Calculated properties

Q: What does SevenNet-0 (machine-learned potential) give for TiRuHfN3 (space group No. 44)?
A: The bulk modulus is 232 GPa.

Q: What does SevenNet-0+D3(BJ) (machine-learned potential) give for ordered ZnS0.5Se0.25Te0.25 (space group No. 156)?
A: The bulk modulus is 66 GPa.

Q: What does MACE-MPA-0+D3(BJ) (machine-learned potential) give for sodium metaphosphate (NaPO3) (space group No. 167)?
A: The bulk modulus is 242 GPa.

Q: What does MACE-MPA-0 (machine-learned potential) give for TaSbO5 (space group No. 6) (remark: doubtful)?
A: The bulk modulus is 183 GPa.

Task: estimate the GGA-PBEsol result for AlB2-type yttrium diboride (space group No. 191).
Answer: bulk modulus 173 GPa

Q: What does PET-OMat-S (machine-learned potential) give for PdNi (space group P-3m1)?
A: The bulk modulus is 176 GPa.

Q: What does SevenNet-l3i5 (machine-learned potential) give for Sn2SeO3 (space group No. 166)?
A: The bulk modulus is 67 GPa.

Q: What does GGA-PBE give for Y2STe2 (space group No. 187)?
A: The bulk modulus is 47 GPa.

Q: What does r²SCAN give for body-centered cubic molybdenum?
A: The bulk modulus is 273 GPa.
Experimentally, it has a bulk modulus of 261 GPa (bcc).

Task: estimate the RPBE result for MgCd3 (space group P-6m2).
Answer: bulk modulus 38 GPa
In the lab, MgCd3 (P63/mmc) shows a bulk modulus of 40.1 GPa (Voigt average from measured stiffnesses).

Q: What does GGA-PBEsol give for rock-salt lutetium monotelluride?
A: The bulk modulus is 75 GPa.

Q: What does PET-OMat-S (machine-learned potential) give for CoFe3B4 (space group No. 6)?
A: The bulk modulus is 264 GPa.